A neutral In vacancy in Mg6RhIn2 [P31m] (54-atom cell, from the pure elements) was studied in PBEsol, where its defect formation enthalpy ΔHf equals 1.10 eV.
A Sb substitutional on Se in cubic Na3PSe4 (1 in every 16 substituted) was studied in PBEsol, where its ΔE_sub equals 2.13 eV.
A neutral Nb vacancy in Ti3Nb2Al2 [R-3m] (28-atom cell) was studied in r²SCAN, where its average outward breathing displacement of the defect's nearest neighbours equals -0.065 angstrom and its largest displacement magnitude among host-lattice atoms equals 0.353 angstrom.
Within LDA, Ag6AsPO8 [R3, rhombohedral] is found to have a CBM effective mass of 0.77 mₑ.
Within PET-OMAD-S (machine-learned potential), the (110) surface of Sr2GeN2 [Cmce] (9.7 Å film) is found to have a surface energy σ of 0.80 J/m².
AlSnS2(11-20) [R-3m, rhombohedral] (film 6.9 angstroms in thickness) was studied in HSE06, where its WF equals 5.68 eV.
Within SCAN, RhGa4(001) [P-42_1c, tetragonal] (film 13.0 angstroms in thickness) (remark: doubtful: it includes the strain energy of another functional's geometry) is found to have a surface energy σ of 1.12 J/m².
A neutral Ba vacancy (next to 4 Br and 2 Ge) in Ba4GeBr4 [C2/m, monoclinic] (27-atom simulation cell) was studied in r²SCAN, where its average outward breathing displacement of the defect's nearest neighbours equals 0.210 angstrom and its largest displacement magnitude among host-lattice atoms equals 0.488 angstrom.
RhAgTe4 [P2/m, monoclinic] was studied in PBEsol (remark: without LO-TO splitting), where its maximum zone-center phonon frequency (no LO-TO splitting) equals 207 cm^-1.
Within r²SCAN, BaSrPt(11-20) [P3m1, trigonal] (film 8.8 angstroms in thickness) is found to have an avg. NN distance rNN of 2.942 angstrom, a distance between the top and bottom atomic planes of the slab of 6.908 angstrom and a min. internuclear distance of 2.906 angstrom.
Sc2ZrGa2(100) [P4/mbm, tetragonal] (film 11.4 angstroms in thickness) was studied in HISS, where its DOS near EF (about ±0.2 eV) equals 0.780 states/eV per atom.
Within r²SCAN, a (001) film of Pb8Te (about 10 Å thick) is found to have a WF of 3.86 eV.
Within HSE06, S substituting for Te (site 2 of 3) in Zn2SeTe [Cm] (1 in 9) (remark: doubtful: it includes the strain energy of another functional's geometry) is found to have a ΔE_sub of -0.52 eV.
MgMnCu2S4(100) [I-42m, tetragonal] (film 8.0 angstroms in thickness) was studied in HSE06, where its electron affinity χ equals 4.91 eV.
Within r²SCAN, Ag2CuSnTe4 [I-42m, tetragonal] (remark: without LO-TO splitting) is found to have a maximum zone-center phonon frequency (no LO-TO splitting) of 175 cm^-1.
Within r²SCAN, Fe2Co5Si(100) [Pbam, orthorhombic] (film 7.2 angstroms in thickness) is found to have an avg. NN distance rNN of 2.349 angstrom, a distance between the top and bottom atomic planes of the slab of 6.572 angstrom and a min. internuclear distance of 2.319 angstrom.
The (100) surface of Ba4SbI5 [C2/m] (10.1 Å film) was studied in HSE06, where its E_vac − E_VBM equals 4.48 eV.
A nanosheet of BiSb2GaSe6 was studied in PBEsol, where its electron affinity χ equals 4.80 eV.
A neutral Ge-on-As antisite in BaPd2GeAs [I4/mmm] (30-atom cell) was studied in r²SCAN, where its average outward breathing displacement of the defect's nearest neighbours equals -0.019 angstrom and its largest displacement magnitude among host-lattice atoms equals 0.069 angstrom.
Within r²SCAN, In substituting for Ga in AgCd2GaTe4 [I-42m] (1 in 4) is found to have a unit-cell parameter a of 6.487 angstrom, a cell length c of 12.69 angstrom, a mean dopant-site bond length (CN = 4) of 2.802 angstrom and a volumetric strain based on volume per atom of 1.307 %.
Within PET-OMat-S (machine-learned potential), MnFe2Pd4Ni5 [P4/mmm, tetragonal] is found to have a compression modulus of 74 GPa.
Within r²SCAN+D3(BJ), a neutral O vacancy (site 2 of 2) in Ca5VO6 [C2/m, monoclinic] (supercell size: 36 atoms, reference: pure elements) (remark: not the ground state; doubtful: it includes the strain energy of another functional's geometry) is found to have a defect formation enthalpy ΔHf of 7.04 eV.
Within rev-vdW-DF2, a Zn substitutional on As (6-fold site) in alpha-As2Te3 [C2/m, monoclinic] (1 in every 12 substituted) is found to have a theoretical energy of the lowest unoccupied state relative to the highest occupied state of 0.000 eV.
O substituting for B in Cr2B [I4/mcm] (12.5% O) was studied in PBEsol+DMFT, where its maximum long-time d-shell magnetic moment in the paramagnetic phase equals 0.286 μ_B and its maximum short-time (τ = 0) d-shell moment equals 1.970 μ_B.
In2Au6SnSb [Pmm2] was studied in PET-MAD-S 1.6 (machine-learned potential), where its mean atomic volume equals 21.4 A^3/atom.
Ni5Ga2Si [I4/mmm] was studied in HISS, where its theoretical electronic band gap equals 0.00 eV.
A Ti substitutional on Au in NbAu2 [P6/mmm, hexagonal] (1 in every 18 substituted) was studied in HSE06, where its DOS near EF (about ±0.4 eV) equals 0.373 states/eV per atom, its spin polarization P close to the Fermi level equals 16.48 % and its highest spin moment of any atom equals 0.927 μ_B.
A Si substitutional on Ge (4-fold site) in La2Rh4ZnGe3 [C222, orthorhombic] (1 in every 9 substituted) was studied in HSE06, where its ΔE_sub equals -0.30 eV.
Within PET-MAD-S 1.6 (machine-learned potential), NaCuZnSnS4 [I-4] is found to have a θD from elastic constants of 262.1 K.
Within r²SCAN, an As substitutional on N (site 1 of 4) in In4Ga3N7 [I-4m2, tetragonal] (7.14% As doping) is found to have a unit-cell parameter a of 3.431 angstrom, a cell length c of 34.18 angstrom, a mean dopant-site bond length (CN = 4) of 2.386 angstrom and a volumetric strain based on volume per atom of 5.115 %.
Cd4ZnS4Te [I-4m2] was studied in r²SCAN+SOC (remark: doubtful: it includes the strain energy of another functional's geometry), where its formation energy equals -0.76 eV per atom.
Within r²SCAN, Zr4Cu4SiGe3As4 [I-42m, tetragonal] is found to have a theoretical density of 7.306 g/cm3, an avg. NN distance rNN of 2.602 angstrom, a unit-cell parameter a of 5.224 angstrom, a cell length c of 19.40 angstrom, a mean Ge–neighbor distance (8 nearest neighbors) of 2.736 angstrom and a mean Si–neighbor distance (8 nearest neighbors) of 2.729 angstrom.